DFT results

CoCu2Ru2 (Immm); DFT-r2SCAN; magnetization M: 0.96 μB/atom
Br6K2Mo (R-3); TM; magnetization M: 0.22 μB/atom
InNi2Pd (P4/mmm); rMS-RPBEl; magnetization M: 0.22 μB/atom
MnCd3O4 (Pmmm), on the lattice of MgCd3O4; AM05; magnetization M: 0.61 μB/atom
FeRh4 (I4/m); DFT-HSE06 (remark: not the ground state); magnetization M: 1.01 μB/atom
ZrVI6 (P-31m), at 4 GPa; r2SCAN+D3(BJ) (remark: not the ground state); magnetization M: 0.38 μB/atom
FeO6Sr2W (Fm-3m); v2-sregTM (remark: doubtful: the run may have ended in a false, metastable or unconverged electronic or spin state); magnetization M: 0.16 μB/atom
GeMnO3 (Pmma); PBEsol+SOC (remark: not the ground state); magnetization M: 0.97 μB/atom
Al2Mn3Nb (P4/mmm); DFT-PBEsol; magnetization M: 0.62 μB/atom
S5Te3V3Zr (P3m1), at the lattice parameters of Hf3ZrS5Te3; HSE12s; magnetization M: 0.42 μB/atom
AlFe3Ga2Ni3Ta3 (Imm2); HISS; magnetization M: 0.50 μB/atom
AlAs4GaInV (Pm); DFT (LDA); magnetization M: 0.25 μB/atom
NiO3Si (R-3); r2SCAN+rVV10; magnetization M: 0.40 μB/atom
MnRuTi2 (Fm-3m); DFT (LDA); magnetization M: 0.05 μB/atom
BaCoNiSb2 (I-4m2); rev-vdW-DF2+SOC; magnetization M: 0.19 μB/atom
Br2I2MnPb (C2/m); PBEsol+SOC; magnetization M: 0.83 μB/atom
Se2V (R3m); PBEsol+SOC; magnetization M: 0.29 μB/atom
Hf2VSe4Te2 (P3m1), on the lattice of Hf2SnSe4Te2; r2SCAN+rVV10; magnetization M: 0.14 μB/atom
AuNNi2Zn (P4/mmm), at the lattice parameters of MgNi2AuN; DFT-r2SCAN; magnetization M: 0.00 μB/atom
HfV2N (P4/nmm), on the lattice of HfTa2N; DFT-r2SCAN (remark: doubtful); magnetization M: 0.25 μB/atom
Cs2CuF6K double perovskite; DFT (LDA); magnetization M: 0.20 μB/atom
InSm2Zn (P4/mmm); DFT (LDA); magnetization M: 2.99 μB/atom
CoSi2Y (Cmcm), at the lattice parameters of LaCoSi2; DFT-PBEsol; magnetization M: 0.11 μB/atom
CoIn (Pm-3m); WC; magnetization M: 0.19 μB/atom